compound, symmetry, method, B0 [GPa]
TiSiC2, P3m1, DFT-PBEsol, 180